DFT results

compound; symmetry; case; method; remark; result
TiRh3In2; Cmmm, orthorhombic; -; PBEsol; -; average volume per atom 16 Å³ per atom
Ti5Ru6Al; Immm, orthorhombic; neutral missing Ti atom (site 1 of 3), 24-atom supercell, referenced to the pure elements; PET-MAD-S 1.6 (machine-learned potential); -; formation enthalpy 4.9 eV
Nb2Pd9Sb; P4/mmm, tetragonal; Mn on the Nb site, substitution level 1/4; mBEEF; -; "density of electronic states g(E) within roughly 0.4 eV on either side of the Fermi level 0.450 states/eV per atom; spin polarization P close to the Fermi level 0.35 %; net magnetic moment of the simulation cell (spin only) 4.875 μ_B; largest single-site spin moment (m_max) 4.320 μ_B"
HfWSi; Pnma, orthorhombic; Ni on the W site, substitution level 1/8; LDA; -; density of electronic states g(E) within roughly 0.4 eV on either side of the Fermi level 0.438 states/eV per atom
Ca4AgAu2Bi; R-3m; -; PET-OMat-S (machine-learned potential); -; average volume per atom 27 Å³ per atom
(11-20)-oriented Ti4N3 surface; R-3m, rhombohedral; 7.4 Å slab; r2SCAN; -; electron work function 3.0 eV
InSeF; C2/m, monoclinic; sheet, 1L nanosheet; r2SCAN+rVV10; -; E_vac − E_CBM 4.1 eV
Y3PtPd2Sn3; P-62m, hexagonal; -; r2SCAN; -; average volume per atom 22 Å³ per atom
Cs2Ca2PAs; P4mm, tetragonal; Na on the Ca site, substitution level 1/8; r2SCAN; -; "net magnetic moment of the simulation cell (spin only) 1 μ_B; largest single-site spin moment (m_max) 0.156 μ_B"
In4GaAl2P7; Imm2; neutral Al vacancy (site 1 of 2), 28-atom cell; r2SCAN; -; "net magnetic moment of the simulation cell (spin only) 1 μ_B; largest single-site spin moment (m_max) 0.206 μ_B"
Pt5SnSb; P4/mmm, tetragonal; Bi on the Sb site, substitution level 1/4; r2SCAN; -; density of electronic states g(E) within roughly 0.4 eV on either side of the Fermi level 0.377 states/eV per atom
(11-20)-oriented CaBSi surface; P-6m2, hexagonal; 8.8 Å slab; WC; -; electron work function 3.4 eV
Sc6SiSe3S2; C2/m, monoclinic; -; r2SCAN; -; ΔE_f -1.8 eV per atom
HfAgGe2; P4/nmm, tetragonal; -; PET-MAD-S 1.6 (machine-learned potential); -; "G_Hill 55.90 GPa; modulus of elasticity (Hill average) 144.6 GPa; C11 195.7 GPa; C12 119.5 GPa; C13 71.18 GPa; C33 158.1 GPa"
Sn5S8Se2; C2/m, monoclinic; sheet, 2 ML; r2SCAN+D3(BJ); -; "average nearest-neighbor distance ⟨d_NN⟩ 2.582 angstrom; thickness between the outermost atoms 9.308 angstrom; average interlayer spacing 6.026 angstrom"
Ba2Ca2Cd2AsPBi2; Cm; -; PBEsol; -; ΔE_f -0.9 eV per atom
MgAu2F8; C2/m, monoclinic; sheet, 1L nanosheet; vdW-DF3-opt2; -; E_vac − E_CBM 6.3 eV
CoAlCl6; C2, monoclinic; -; HISS; -; "computed min. direct gap 4.218 eV; directionally averaged hole effective mass (harmonic mean) 1.741 m_e"
CdCl2; R-3m, rhombohedral; sheet, 3 ML; LDA; -; electron effective mass 0.36 m_e
Sn3GeS3Se5; P3m1, trigonal; Cr on the Sn site (site 2 of 3), substitution level 1/12; PBEsol; doubtful: it includes the strain energy of another functional's geometry; energy of substitution -0.2 eV
Sc4RhCu2Ga; R-3m; (10-10) surface, 4.0 Å film; r2SCAN; -; electron work function 3.2 eV
SbSeO; C2, monoclinic; sheet, 3 ML; HLE17; -; ionization energy 6.4 eV
orthorhombic PbZrO3; -; Sb on the Pb site (8-fold site), substitution level 1/8; r2SCAN-L; doubtful: it includes the strain energy of another functional's geometry; energy of substitution 2.1 eV
Ir8NbSn15; F-43m, cubic; -; HSE06; -; density of electronic states g(E) within roughly 0.4 eV on either side of the Fermi level 0.319 states/eV per atom